DFT results

Compound; Case; Method; Remark; Result
slab model of the orthorhombic Pca21 HfO2 (011) surface (free-standing, 4 cation layers); polar axis c, with 1 × (F⁻ added on the positive face and O replaced by F on the negative face) per 37 Å² cell; one-shot HSE06 on r2SCAN+rVV10 orbitals and geometries; "not checked against measurements; the k-mesh can miss a band edge"; "ionization energy at the positive polar face 9.08 eV; E_vac − E_VBM at the negative polar surface 7.19 eV; EA (positive polar face) 3.34 eV; depth of the conduction band minimum below the vacuum level of the negative polar face 1.45 eV; calculated bandgap energy (counting any surface states) 5.74 eV"
slab model of the orthorhombic Pca21 ZrO2 (001) surface (free-standing, 12 cation layers); polar axis c, with 1 × (F⁻ added on the positive face and O replaced by F on the negative face) per 27 Å² cell; one-shot HSE06 on r2SCAN+rVV10 orbitals and geometries; "this method missed its lab check; the k-mesh can miss a band edge"; "bulk-referenced IP on the positive side of the polarization 7.48 eV; E_vac − E_VBM(bulk) at the negative polar surface 8.11 eV"